Simulation summary

Zn4S3O (P3m1) / MACE-MPA-0 (machine-learned potential) / formation energy from the elements -0.91 eV per atom
Ru2WZr3Si3 (Amm2) / PBEsol / formation energy from the elements -0.87 eV per atom
ZnHf4Si (I422) / PET-OMAD-S (machine-learned potential) / formation energy from the elements -0.47 eV per atom
Sn2K2AsSb (P3m1) / MACE-MPA-0+D3(BJ) (machine-learned potential) / formation energy from the elements -0.39 eV per atom